DFT results

Compound	Case	Method	Remark	Ionization potential (IP) [eV]
GaCuBr4	freestanding sheet, strained +2% along both in-plane axes	optB88-vdW	-	5.7
SnPbO2	freestanding sheet, +1.5% uniaxial strain along the shortest lattice vector	GGA-PBEsol	doubtful	5.7